Calculated properties

compound & space group & theory & remark & energy relative to the composition-weighted average of TiNb$_{5}$Co$_{6}$ and TiNb$_{5}$Ni$_{6}$ in their Immm forms [meV/atom] \\
\hline
TiNb$_{5}$CoNi$_{5}$ & Imm2 & r2SCAN & doubtful: the cell and its end members may not have kept one structure & 4.927 \\
TiNb5Co3Ni3 & Imm2 & PET-OMat-S (machine-learned potential) & doubtful: the cell and its end members may not have kept one structure & 7.549 \\